At the r2SCAN+rVV10 level, C6H12O4S (P21) shows a shortest H–O distance of 0.98 angstrom, a shortest C–H distance of 1.09 angstrom and a shortest C–S distance of 1.81 angstrom. At the r2SCAN+rVV10 level, Br6 In1 Rh1 (C2) shows a shortest Rh–Br distance of 2.49 angstrom and a shortest In–Br distance of 2.67 angstrom. At the r2SCAN level, Al3 Ni1 Pt1 Rh1 Zr3 (P-6) shows a shortest Ni–Al distance of 2.46 angstrom, a shortest Pt–Al distance of 2.74 angstrom and a shortest Zr–Rh distance of 2.74 angstrom. According to r2SCAN, ZrCuZn (P-6m2) has a shortest Cu–Zn distance of 2.52 angstrom and a Zr–Zr nearest-neighbor distance of 2.88 angstrom. According to r2SCAN, Cu2 Pd9 Sc1 (P4/mmm) has a shortest Pd–Cu distance of 2.69 angstrom, a Pd–Pd nearest-neighbor distance of 2.71 angstrom and a shortest Sc–Pd distance of 2.76 angstrom. At the r2SCAN level, Mg5Zr (P-1) shows a Mg–Mg nearest-neighbor distance of 2.99 angstrom and a Zr–Zr nearest-neighbor distance of 2.99 angstrom. At the r2SCAN level, Ba2 La1 O6 Pa1 (P2_1/c) shows a shortest Pa–O distance of 2.18 angstrom, a shortest La–O distance of 2.41 angstrom and a shortest Ba–O distance of 2.67 angstrom. At the r2SCAN+rVV10 level, Cl6 Cs1 Ge2 Na1 (C2/c) shows a shortest Ge–Cl distance of 2.28 angstrom, a shortest Na–Cl distance of 2.71 angstrom and a shortest Cs–Cl distance of 3.44 angstrom.